First-principles data

| Formula | Space group | Case | Theory | Remark | Result | expt. |
|---|---|---|---|---|---|---|
| Sc4BiTe2S | Pmmm | - | r2SCAN meta-GGA | - | calculated electronic band gap 0.00 eV | - |
| ZrSnSe4 | No. 10 | - | r2SCAN+D3(BJ) | - | volume per atom 26.1 Å³/atom | - |
| MgZr5Zn4 | No. 123 | (101) slab, 13.0 Å film | DFT-LDA | - | E_vac − E_F 4.13 eV | - |
| MgYAl | No. 189 | (10-10) slab, 6.3 Å film | HSE12s | - | density of states N(E) averaged over approximately E_F ± 0.2 eV 0.843 states/eV per atom | - |
| tetragonal SrTiO3 | I4/mcm | Y substituting for Sr, 1 in 8 | DFT-LDA | doubtful | total spin moment m_s of the cell 0.333 μ_B; maximum site-projected spin moment 0.039 μ_B | - |
| Y3Cu2Al | P4/mmm | (110) surface, 7.3 Å film | DFT-LDA | - | density of states N(E) averaged over approximately E_F ± 0.2 eV 0.999 states/eV per atom | - |
| Sr4BiTe2Br | I4/mmm | - | HSE06 hybrid DFT | - | formation enthalpy -1.76 eV per atom | - |
| Y2Ir3Zn | No. 166 | rhodium on the iridium site, 1 in 12 | optB88-vdW | doubtful: it includes the strain energy of another functional's geometry | energy of substitution 0.01 eV | - |
| Eu2Se3S | No. 44 | - | SOGGA | - | density of states N(E) averaged over approximately E_F ± 0.4 eV 1.651 states/eV per atom; spin polarization ratio near the Fermi energy 87.52 %; maximum site-projected spin moment 6.277 μ_B | - |
| Nb2RhCo | No. 123 | - | r2SCAN+rVV10 | - | density of states N(E) averaged over approximately E_F ± 0.2 eV 0.885 states/eV per atom | - |
| YScPd | P31m | neutral Pd vacancy (9-fold site), 27-atom cell, from the pure elements | r2SCAN meta-GGA | - | defect formation enthalpy ΔH_f 3.34 eV | - |
| YScAl2N4 | No. 160 | - | r2SCAN meta-GGA | - | volume per atom 10.6 Å³/atom | - |
| Nb2Cu | - | (101) film, about 8 Å thick, with Ag for the outermost Cu | GGA-PBEsol | - | density of states N(E) averaged over approximately E_F ± 0.2 eV 1.182 states/eV per atom | - |
| MoRh8 | No. 139 | - | MACE-MPA-0 (machine-learned potential) | - | formation enthalpy -0.11 eV per atom | - |
| Ba5Ga2Al3Sn | No. 187 | cadmium on the gallium site, 12.5% Cd | GGA-PBEsol | doubtful | density of states N(E) averaged over approximately E_F ± 0.4 eV 0.458 states/eV per atom | - |
| MgIn7 | No. 225 | - | MS1 | doubtful | density of states N(E) averaged over approximately E_F ± 0.4 eV 0.498 states/eV per atom | - |
| Ti2TaNb3 | No. 2 | (010) slab, 16.0 Å film | GGA-PBEsol | - | E_vac − E_F 3.74 eV | - |
| WCrFeAl | No. 216 | (110) slab, 6.2 Å film | PET-OMat-S (machine-learned potential) | - | E_surf 2.34 J m-2 | - |
| RhCoNiAl | I-4m2 | Li substituting for Ni, 1 in 8 | GGA-PBEsol | doubtful: the cell's symmetry or starting geometry may have kept it from a lower structure | density of states N(E) averaged over approximately E_F ± 0.4 eV 0.918 states/eV per atom; spin polarization ratio near the Fermi energy -56.19 %; total spin moment m_s of the cell 15.19 μ_B; maximum site-projected spin moment 1.230 μ_B | - |
| Sc2Se3 (scandium sesquiselenide) | No. 166 | freestanding sheet, 1 layer | HSE06+D3 | - | calculated E_g (direct) 3.017 eV | bulk Sc2Se3 (Fddd): band gap 2.13 eV |
| Ta2WMo2S10 | - | neutral tungsten-on-tantalum antisite (site 1 of 2) in a sheet, 30-atom cell | r2SCAN+D3(BJ) | - | E_vac − E_F 5.97 eV | - |
| RbK3Au2P2 | No. 6 | - | HLE17 | - | calculated widest gap in the density of states around E_F 1.682 eV; calculated E_gap (HOMO-LUMO) 1.682 eV | - |
| MnAl5 | No. 11 | neutral missing aluminum atom (site 4 of 4), 36-atom cell | r2SCAN meta-GGA | - | average outward displacement of the defect's nearest neighbors -0.090 Å; largest atomic shift in the host crystal 0.401 Å | - |
| BaNb6ZnO9 | No. 8 | close pair | HSE06 hybrid DFT | doubtful: it includes the strain energy of another functional's geometry | binding energy E_b of the defect pair (negative for attraction) -0.686 eV | - |